DFT results

| crystal | case | functional | remark | result |
|---|---|---|---|---|
| CCHCHCHCC adsorbed on Ir(111) precovered with 5.8 O per nm² | 1.03 nm² cell | RPBE//rev-vdW-DF2 | the same calculation in rev-vdW-DF2 missed its lab check on clean surfaces | formation energy w.r.t. CH4(g) + H2(g) 9.20 eV; change in adsorbate binding energy from the clean surface (positive = weakened, negative = strengthened) 1.19 eV |
| cyclic adsorbate cyclo[C(CF3)CHC(CF3)OSiO] on a Rh(111) slab | - | rev-vdW-DF2 | this method missed its lab check | formation energy w.r.t. HF(g), CH4(g), H2O(g), SiH4(g) and H2(g) 6.47 eV |
| MoHO2Cl/Mo(110) | - | optB88-vdW//rev-vdW-DF2 | the same calculation in rev-vdW-DF2 missed its lab check | formation energy referenced to solid Mo and gas-phase HCl, H2O and H2 -4.46 eV |
| N on O's site in amorphous InGaZnO4 | at an O site originally bonded to Ga at 1.83 Å, Ga at 1.85 Å, Zn at 1.96 Å, Fermi level at the conduction band minimum, against ½N2 and ½O2 | DD-PBE0 | a learned potential made the glass; not checked against measurements, and a related check on crystals missed; a single hole may be bound too weakly; one site in one model | energy of formation for charge state 0 4.57 eV |